Simulation summary

Q: What does HSE06 give for intermetallic La12PdAuIn4 (P-62m) (-1.5% biaxial strain in the (0001) plane)?
A: The mean density of states in a window of roughly ±0.4 eV centred on EF is 0.989 states/eV per atom and the mean in-plane stress σ∥ (positive = tensile) is -0.877 GPa.

Task: estimate the r²SCAN result for indium gold antimonide (InAu2Sb) (P-1).
Answer: mean density of states in a window of roughly ±0.4 eV centred on EF 0.390 states/eV per atom and energy difference ΔE with respect to the Pm ordered configuration 0.392 meV atom⁻¹

Q: What does MS-PBEl give for vanadium sulfide (VS2) (Fd-3m)?
A: The mean density of states in a window of roughly ±0.4 eV centred on EF is 0.704 states/eV per atom, the spin polarization near the Fermi level is 91.51 % and the largest single-site spin moment (m_max) is 1.210 μ_B.

Task: estimate the MVS result for calcium magnesium copper oxide (CaMgCu4O6) (Pmm2).
Answer: mean density of states in a window of roughly ±0.4 eV centred on EF 0.319 states/eV per atom

Task: estimate the r²SCAN result for intermetallic Co4Au (I4/m) (spins ferromagnetic).
Answer: mean density of states in a window of roughly ±0.4 eV centred on EF 0.844 states/eV per atom, spin polarization near the Fermi level -70.25 % and largest single-site spin moment (m_max) 1.986 μ_B

Task: estimate the PBEsol result for ordered MoIn0.5Ga0.5O4 (Imm2).
Answer: mean density of states in a window of roughly ±0.4 eV centred on EF 0.379 states/eV per atom, spin polarization near the Fermi level 39.85 % and largest single-site spin moment (m_max) 0.554 μ_B

Task: estimate the vdW-DF-cx result for C13H6Se12 (P-1) (on the lattice of C13H6S12).
Answer: mean density of states in a window of roughly ±0.4 eV centred on EF 0.076 states/eV per atom

Task: estimate the HSE12 result for Pt6Zn3Al2Ga (Cmmm).
Answer: mean density of states in a window of roughly ±0.4 eV centred on EF 0.186 states/eV per atom